formula; symmetry; case; functional; remark; ²⁵Mg nuclear quadrupole coupling constant [MHz]; local spin population from Voronoi analysis [electrons]
MgO; Fm-3m; Na on Mg's site next to interstitial H, charge -1, spin 1/2, about C3v symmetry, nucleus: Mg with 6 O at 2.05 to 2.11 Å, 3.55 Å from the atom with the most spin, mean of 3 alike; r2SCAN on HSE06 geometries; this charge is never the stable one; -2.76; 0.002